Calculated properties

DFT-PBEsol run on NbN (niobium mononitride), (112̄0)-oriented film, about 7 Å thick, with V for the outermost Nb finished: ⟨dNN⟩ = 2.076 angstrom, geometric thickness (center to center of the outermost atoms) = 5.438 angstrom, nearest-neighbour distance from a substitution site to the rest of the slab = 1.942 angstrom
DFT-PBE run on CoAl2 (space group P2/m), (001) surface, 12.7 Å film finished: work function φ = 4.39 eV
DFT (LDA) run on (101) CuAl2-type chromium diantimonide surface, 6.5 Å film finished: work function φ = 4.71 eV
DFT-r2SCAN run on ordered Sn₀.₁₂₅Ge₀.₈₇₅ (space group R3m, rhombohedral), Sn_Ge⁰ defect (site 6 of 7), 32-atom cell, Sn-rich finished: formation enthalpy = 0.24 eV